DFT results

crystal  space group  system  functional  formation energy [eV per atom]
HfZrCuAgSn4  Pm  2 + 2 superlattice  GGA-PBEsol  -0.32